DFT results

Formula  Case  Theory  Remark  Energy relative to AbBcA BaAcB stacking [meV per unit cell]  d_int (distance between the layers' facing atomic planes) [Å]  Potential step (top vacuum minus bottom vacuum) [mV]
bilayer of α-In2Se3-type Ga2Te3 (fourfold side down) in AbBcA AcCbA stacking  stacking listed bottom to top, anions in uppercase  LDA  not checked against measurements; rough, as the gap is nearly or fully closed; a layer's own planes slip at some shifts, so it may keep its form only by symmetry  111.82  4.056  -857.9
bilayer of α-In2Se3-type In2Te3 (fourfold side down) midway between AbBcA BaAcB and AbBcA CbBaC stacking  stacking listed bottom to top, anions in uppercase  LDA  not checked against measurements; rough, as the gap is nearly or fully closed; a layer's own planes slip at some shifts, so it may keep its form only by symmetry  28.32  3.156  -1458.4